First-principles data

At the r2SCAN+rVV10 level, a lone NO molecule on substrate-free graphene with a C6 ring vacancy whose 6 perimeter carbon sites are occupied by oxygen (remark: r2SCAN+rVV10 missed its lab check on the few such cases measured; only a gas that has settled in a well meets a barrier) shows an energy relative to the free gas (at the transition state for passing through) of -0.052 eV.

At the r2SCAN+rVV10 level, an isolated CO2 molecule on free-standing 1L h-BN with an 16-atom pyrene-type pore whose 10 rim atoms are each bonded to one H (side-asymmetric relaxed defect, upper side defined by convention) (remark: r2SCAN+rVV10 missed its lab check on the few such cases measured; only a gas that has settled in a well meets a barrier) shows an energy relative to the free gas (at the transition state for passing through) of -0.167 eV.